Within DFT-r2SCAN, Pd₄La₂GeP₃ in P4mm, no. 99 is found to have a Fermi-level DOS projected onto La 5d orbitals (per eV per La atom) of 0.38, a Fermi-level DOS projected onto La 4f orbitals (per eV per La atom) of 0.099, a Fermi-level DOS projected onto Pd 4d orbitals (per eV per Pd atom) of 0.26, a Fermi-level DOS projected onto Ge 4s orbitals (per eV per Ge atom) of 0.038, a Fermi-level DOS projected onto Ge 4p orbitals (per eV per Ge atom) of 0.39 and a Fermi-level DOS projected onto P 3p orbitals (per eV per P atom) of 0.26.